At the r²SCAN level, Y₂CoAuAl₄ in Amm2 shows a ΔEf of -0.6 eV/atom.
According to HSE, La₆IrSe₅ in C2/m has a theoretical energy gap of 0.0 eV.